gaseous Zn(NEtMe)⁺, triplet, cation of: (ethylmethylamido)zinc by ωB97X-D3(BJ) (remark: the ion is at best metastable) -> internuclear separation R(Zn–N) 2.072 Å